DFT results

reconstructed bare β-Si3N4(0001) after substitution of Br for N (0.7 N sites per nm², 3 Br per site), in-plane supercell area: 1.50 nm2 / r2SCAN+rVV10 (remark: a rebuilt layer, which a real surface needn't reach; from a provisional projection) / mean ICOHP of the intact Si–N back bonds before modification, for surface Si bonded to 1 Br of the added atoms: -7.76 eV / mean ICOHP of the intact Si–N back bonds after modification, for surface Si bonded to 1 added Br: -7.76 eV
gas-phase ion-pair formation e⁻ + SiCl3(iPr-amd) → SiCl3⁻ + iPr-amd⁺ (rearranged) + e⁻, iPr-amd: N,N'-diisopropylacetamidinato / B2GP-PLYP-D3(BJ)//ωB97X-D3(BJ) (remark: not checked against measurements) / 0 K thermochemical limit for the reaction: 6.93 eV
monoclinic zirconium oxide, Mg_Zr-Sc_Zr, ground-state configuration in each charge state / HSE06 (remark: the pair may not be bound; not checked against measurements) / P_min (q = -3, EF at VBM), lowest principal value of the elastic dipole tensor Pij (P > 0 for expansion): -4.9 eV / intermediate principal component of the defect elastic dipole in charge state -3, Fermi energy at the valence-band maximum, positive for a defect that expands the host: -2.0 eV / P1 in the -3 charge state for EF = Ev (elastic dipole principal values ordered P1 ≥ P2 ≥ P3, positive for dilatation of the crystal): 10.0 eV
bare Mo(110), band of the in-plane vibration of H bonded to three Mo (mixed with the up-and-down vibration of H bonded to three Mo; 4 modes per cell) at the reacting site after the step H2 → H* + H* (H2 dissociates at a bond to H), 1.1 nm² cell / PBEsol (remark: not checked against measurements; the product may have lower forms) / infrared intensity per cell for polarization perpendicular to the surface: 0.8 km/mol
hydroxyl-covered β-phase Ga2O3(010), terminal OH 5.8 nm⁻², bridging OH 5.8 nm⁻², etch step *Ga + *OH + HF(g) + H2O(g) → *Ga-F + H2O(g) + H2O(g) (HF turning OH into H2O, with H2O as the proton's relay), lateral cell size: 1.37 nm² / r2SCAN+rVV10 / change in outward dipole moment per cell after the reaction step and removal of any gaseous product, relative to the surface before the step: -0.24 e Å
quartz (silicon dioxide) [P3_221], Hf_Si-Zr_Si, charge -1, spin 1/2, about C1 symmetry, nucleus: Hf with 4 O at 1.92 to 1.95 Å, part of the defect, 3.06 Å from the atom with the most spin / PBEsol on HSE06 geometries (remark: hardly checked against measurements for such a metal; a lower, rearranged state exists; the isotropic part lacks core polarization) / isotropic component of the ¹⁷⁷Hf hyperfine tensor: 154 MHz / dipolar ¹⁷⁷Hf hyperfine coupling constant T (A∥ = a_iso + 2T): 14.0 MHz
bond scission in SiH2I* yielding SiH2* + I* on Si-terminated HfSi(210) (axes chosen so that b < c < a) / harmonic transition-state theory on r2SCAN+rVV10//rev-vdW-DF2 (remark: the same calculation in rev-vdW-DF2 missed its lab check on barriers) / log10(k1/s⁻¹), forward step, T = 200 °C: 12.4 / log10(k1/s⁻¹), forward step, T = 300 °C: 12.4 / log10(k1/s⁻¹), forward step, T = 400 °C: 12.4 / log10 of the reverse rate constant in s⁻¹ at 300 °C, per site at unit coverages: 10.3
Al substituting for Ti at the (101) twin boundary in C54 TiSi2, 1.24 solute atoms per nm², with a the shortest axis and c the longest / r2SCAN / minimum Al-Si distance: 2.53 Å / minimum Al-Ti distance: 3.10 Å / Bader-analysis charge state of the aluminum solute (negative = electrons gained): 1.86 e / GB expansion along the plane normal, referenced to the clean GB: 0.02 Å
silicon carbide [F-43m], N interstitial at the C-core Lomer dislocation, Burgers vector 1/2⟨110⟩, line along ⟨110⟩, glide plane (001), core structure: 5/7 ring, one defect per 12.3 Å of line / HSE06 on r2SCAN geometries (remark: not checked against measurements; the crystal between the cell's cores is strongly sheared) / stable q (core site, EF − EV = Eg/2): 1 e / stable q (bulk site, EF − EV = Eg/2): 1 e / ε(+1/0) − E_VBM,bulk at the core: 1.54 eV / ε(0/-1) − E_VBM,bulk at the core: 1.90 eV / (+3/+1) transition level above the bulk valence band maximum for the defect in bulk material: 0.87 eV / (+1/0) transition level above the bulk valence band maximum for the defect in bulk material: 1.12 eV
clean Ge(100)-p(2×2) with buckled dimers, C atom (bonded to H, 2 C and Zr; one of 5 alike) of intact adsorbed ZrCp(NMe2)3, areal coverage of 0.78 per square nanometer / r2SCAN ΔSCF on r2SCAN+rVV10 geometries (remark: not checked against measurements; less sure, as electrons probably drifted into a level that the hole pulls down) / C 1s binding energy shift with respect to C bonded to H, 2 C and Zr in the free CpZr(NMe2)3 molecule: 1.03 eV / final-state (screening) part of the C 1s shift (relative to C bonded to H, 2 C and Zr in gaseous ZrCp(NMe2)3): -1.31 eV
aluminum nitride, Si_Al-Zn_Al, charge +1, spin 1/2, about C1 symmetry, nucleus: Si with 4 N at 1.74 to 1.79 Å, part of the defect, 3.76 Å from the atom with the most spin / DD-PBE0 on HSE06 geometries / Voronoi atomic spin population ρ: 0.000 electrons
the reaction NiCp(NO)* → Ni(NO)* + (Cp)* on Al-terminated NiAl(100) / r2SCAN+rVV10//rev-vdW-DF2 (remark: the same calculation in rev-vdW-DF2 missed its lab check; an adsorbate's ring lies on the surface, and has nearly left its metal; it probably has a faster way to split; no saddle, and the path may rise further) / top of the proposed energy profile, referenced to the adsorbed reactant: 0.43 eV
diamond cubic Si [Fd-3m], O on Si's site, net spin 1 μB at charge +1 and 0 μB at charge 0 / HISS (remark: it has rearranged away from the named sites; a lower electronic state was found; one vibration describes it poorly; such values missed their lab check) / effective phonon energy at charge +1, +1/0 configuration coordinate: 19 meV / dimensionless Huang–Rhys coupling constant S for the defect relaxing in charge state 0 from its charge +1 geometry: 28 / effective phonon energy at charge 0, +1/0 configuration coordinate: 13 meV / PL band width W(0 K) for electron capture by the +1 state: 0.11 eV
non-crystalline InGaZnO4 formed by cooling at 3 kelvin per picosecond, H atom (of a hydroxyl; nearest O at 0.968 and 2.22 Å; its O has Zn at 2.08 Å (which has 3 O), In at 2.15 Å (6 O), In at 2.43 Å (6 O)) at interstitial H (charge -1; as a hydroxyl; nearest metals Zn at 2.5 Å, In at 2.6 Å, In at 2.7 Å, In at 2.7 Å and In at 2.7 Å) / HSE06 on r2SCAN geometries (remark: such values missed their lab check, which had only other elements; a learned potential made the glass; metals trap two of the electrons, and in HSE06 such forms are almost never as stable as charge +1; includes a lasting rearrangement of the glass) / ²H quadrupole coupling constant C_Q: 0.292 MHz / quadrupolar asymmetry parameter ηQ: 0.03
the transition state of the gas-phase abstraction Ir(Me-amd)(CO)2 + CH3 → Ir(CH3NC(CH3)NCH2)(CO)2 + CH4, doublet path; Me-amd: N,N'-dimethylacetamidinate / ωB97X-D3(BJ) / imaginary frequency magnitude: 1561 cm^-1 / Σq_Hirshfeld (atoms of reactant 1): 0.03 e / sum of atomic spin populations over the first reactant: 0.44
inverse spinel zinc orthostannate [P4_122], Be_Zn defect, lattice site of multiplicity 4 and Wyckoff letter a, bonded to 6 O, bond lengths averaging 2.13 Å / r2SCAN / Bader charge of the Be atom in charge state 0: 1.77 e
ruthenium aluminide [Pm-3m], adsorbed F* on the (110) facet, vicinal (5 4 -1), unreconstructed, [1-11] step direction, terrace width 10.9 Å, F in the middle of the terrace (1 Al + 1 Ru of the terrace), 10.3 Å of step per F / RPBE on rescaled PBEsol geometries (remark: not checked against measurements) / E − E(most stable terrace site): 0.00 eV
bare Al(111), band of the umbrella of CH3 bonded to C (3 modes per cell) at the reacting site after the step Ru(dmbd)(CO)3 → Ru(dmbd)(CO)2* + CO* (dmbd = 2,3-dimethylbutadiene), 1.1 nm² cell / rev-vdW-DF2 (remark: not checked against measurements; the product may have lower forms) / infrared intensity per cell for polarization perpendicular to the surface: 1.7 km/mol
dissociation of adsorbed Ir(cod)(Cp) into adsorbed Ir(cyclo[CCHCHCHCH])(cod) and adsorbed H on Ir(111), cod: 1,5-cyclooctadiene / harmonic transition-state theory on RPBE//rev-vdW-DF2 (remark: an adsorbate's ring lies on the surface, and has nearly left its metal; the barrier may be too low, as DFT didn't follow the whole path) / log10 of the reverse rate constant in s⁻¹ at 300 °C, per site at unit coverages: -3.2
atomic N adsorbed on graphite(0001), surface concentration 0.77E14 cm-2 / r2SCAN+rVV10 (remark: not checked against measurements) / electronic adsorption energy ΔE_ads, exothermic negative: -0.39 eV / ΔE_ads relative to ½ N2(g): 4.40 eV
reaction Zr(CH3CH(CH2)CH3)I3* + H* → ZrI3* + CH3CH(CH3)CH3* on Al-terminated D023-ZrAl3(110) / harmonic transition-state theory on r2SCAN+rVV10//rev-vdW-DF2 (remark: the same calculation in rev-vdW-DF2 missed its lab check on barriers) / log10 of the forward rate constant in site⁻¹ s⁻¹ at 200 °C and unit coverages: 5.4 / log10 of the forward rate constant in site⁻¹ s⁻¹ at 300 °C and unit coverages: 6.8 / log10 of the forward rate constant in site⁻¹ s⁻¹ at 400 °C and unit coverages: 7.8 / log10 of the reverse rate constant in s⁻¹ at 300 °C, per site at unit coverages: 6.1
reaction Ru(Me-amd)2(CO)2* → Ru(CH3NC(CH3)NCH2)(Me-amd)(CO)2* + H* on Ru(0001) precovered with 1.9 Me-amd per nm², 1.59 nm² cell, Me-amd: N,N'-dimethylacetamidinate / rev-vdW-DF2 / C-H bond length in the transition state (breaking bond): 1.50 Å / imaginary frequency of the transition state (magnitude, rigid slab): 878 cm^-1 / Bader charge on the adsorbate in the transition state (net): -1.32 e / ZPE correction to Ea,fwd: -0.14 eV
clean GaN(10-10), reaction PH3(g) → PH2* + H* (dissociative adsorption; PH2 goes to the Ga atom and H to the N atom) at two bonded surface atoms (bare Ga and bare N), 1.32 nm² cell / RPBE//r2SCAN+rVV10 (remark: not checked against measurements) / ΔE_ads before reaction (negative if bound): -0.42 eV / overall reaction energy, from the separated reactants to the product: -1.76 eV
reaction HCOOH* → HCO* + OH* on Rh(111) precovered with 1.3 (Cp) per nm², periodic surface cell of 1.57 square nanometres / RPBE//rev-vdW-DF2 (remark: the clean surface's cell may differ in width) / ΔEa,app (covered − clean), with gas-phase reference states: -0.04 eV
ligand swap between CpMo(CO)2(C3H5) and TiCl4 in the gas phase, forming CpMo(CO)2Cl + Ti(CH2CHCH2)Cl3 / transition-state theory with Eckart tunneling on PW6B95-D3(BJ)//ωB97X-D3(BJ) (remark: not checked against measurements) / log10 of the bimolecular rate constant in cm³/(molecule·s) at 100 °C (high-pressure limit): -34.3 / log10 of the bimolecular rate constant in cm³/(molecule·s) at 200 °C (high-pressure limit): -30.2 / log10 of the bimolecular rate constant in cm³/(molecule·s) at 300 °C (high-pressure limit): -27.6 / log10 of the bimolecular rate constant in cm³/(molecule·s) at 400 °C (high-pressure limit): -25.7
gas-phase dissociative electron attachment e⁻ + ScCp2Br → ScCp2 + Br⁻ / r2SCAN-D4//ωB97X-D3(BJ) (remark: not checked against measurements) / 0 K thermochemical limit for the reaction: 1.11 eV
Li at an Ru site in a-Ru70Ta30, averaged over sites / RPBE on r2SCAN geometries (remark: not checked against measurements; a learned potential made the glass) / substitution energy relative to bulk Li and bulk Ru: 0.52 eV
baddeleyite-type hafnium dioxide, C_O-Ta_Hf, charge -2, spin 1/2, on the O site with 4 Hf at a mean 2.20 Å, about C1 symmetry, nucleus: Hf with 6 O at 2.06 to 2.27 Å and 1 C at 2.19 Å, 3.42 Å from the atom with the most spin / r2SCAN on HSE06 geometries (remark: hardly checked against measurements for such a metal; the isotropic part lacks core polarization) / isotropic component of the ¹⁷⁷Hf hyperfine tensor: 5.57 MHz / dipolar ¹⁷⁷Hf hyperfine coupling constant T (A∥ = a_iso + 2T): -0.90 MHz
amorphous phase of Zn2SiO4 / r2SCAN+rVV10 (remark: a learned potential made the glass) / mass density, ρ: 4.56 g/cc
cubic yttrium(III) oxide, Fe_Y defect, Y site, CN = 6 (O), d_avg = 2.28 Å, M = 5 μB (q = 0), 4 μB (q = -1) / r2SCAN (remark: the host also self-traps holes; such values missed their lab check) / luminescence band width at 0 K for capture of a hole by the defect with charge -1: 0.55 eV
antipolar o-HfO2 (Pbca) with 6.25% Gd cation substitution compensated by 1.56% vacancies on the O sublattice, film constrained in plane to the (001) net of the polar phase, biaxially strained by -2%, own lowest-energy orientation, alloy modeled by one Hf30Gd2O63 SQS / r2SCAN (remark: not checked against measurements) / film energy relative to the polar orthorhombic phase (Pca2_1) film: -39.1 meV per formula unit
zinc blende BeO with Mg on 41.7% of the cation sites, stress-free, one quasi-random Be28Mg20O48 cell / PBEsol (remark: not checked against measurements) / total energy relative to the wurtzite structure: 32.4 meV per formula unit